Simulation summary

1. tetragonal Bi1 Ga3 P2 (space group I-4m2, no. 119): DFT-PBE elastic constant C44 33.52 GPa, Poisson's ratio (Hill average) 0.268, longitudinal speed of sound in a polycrystal 4.275 km/s, transverse speed of sound in a polycrystal 2.407 km/s, elastic Debye temperature 274.3 K
2. rhombohedral Al1 As2 B1 (space group R3m, no. 160): SevenNet-l3i5 (machine-learned potential) elastic constant C44 30.36 GPa, Poisson's ratio (Hill average) 0.302, Vickers hardness (empirical estimate) 5.005 GPa, longitudinal speed of sound in a polycrystal 5.324 km/s, transverse speed of sound in a polycrystal 2.836 km/s, elastic Debye temperature 354.1 K
3. tetragonal N3 Sc2 Y1 (space group I4/mmm, no. 139), on the lattice of Sc2InN3: SevenNet-l3i5 (machine-learned potential) elastic constant C44 125.9 GPa, Poisson's ratio (Hill average) 0.239, longitudinal speed of sound in a polycrystal 8.991 km/s, transverse speed of sound in a polycrystal 5.262 km/s, elastic Debye temperature 758.1 K
4. CsCl-type TiRu: DFT-PBEsol elastic constant C44 93.07 GPa, Poisson's ratio (Hill average) 0.287, longitudinal speed of sound in a polycrystal 6.676 km/s, transverse speed of sound in a polycrystal 3.649 km/s, elastic Debye temperature 501.0 K
5. trigonal Cd5 S5 Se1 Zn1 (space group P3m1, no. 156): PET-OMAD-S (machine-learned potential) elastic constant C44 15.57 GPa, Poisson's ratio (Hill average) 0.363, longitudinal speed of sound in a polycrystal 4.123 km/s, transverse speed of sound in a polycrystal 1.911 km/s, elastic Debye temperature 221.0 K
6. HfNbC2 (space group P4/mmm): PET-MAD-S 1.6 (machine-learned potential) elastic constant C44 139.2 GPa
7. rhombohedral N1 O3 Sc3 (space group R-3m, no. 166): MACE-MPA-0 (machine-learned potential) elastic constant C44 62.68 GPa
8. In2PSb (space group P-4m2): DFT-r2SCAN elastic constant C44 33.23 GPa, Poisson's ratio (Hill average) 0.286, Vickers hardness (empirical estimate) 4.016 GPa, longitudinal speed of sound in a polycrystal 4.113 km/s, transverse speed of sound in a polycrystal 2.251 km/s, elastic Debye temperature 239.8 K